DFT (r2SCAN) run on Sc3Ni7Al2 (#166) finished: interband contribution to ε_2 at 0.5 eV = 91, interband contribution to ε_2 at 0.75 eV = 57, interband contribution to ε_2 at 1 eV = 43, interband contribution to ε_2 at 1.25 eV = 34, interband contribution to ε_2 at 1.5 eV = 34, interband contribution to ε_2 at 2 eV = 15
DFT (r2SCAN) run on Na2Au3TlAs2 (R-3m) finished: interband contribution to ε_2 at 3 eV = 14, interband contribution to ε_2 at 5 eV = 7.3